First-principles data

- GaMe3 adsorbed on bare rutile SnO2(110), adsorbed as the whole molecule, 0.78 per square nanometre: r2SCAN+rVV10 (remark: at best metastable, as a reacted form is lower in r2SCAN+rVV10) shortest bond from adsorbate C to surface Sn 2.77 Å, largest change in Ga-C bond length on adsorption -0.020 Å, largest change in C-H bond length on adsorption 0.012 Å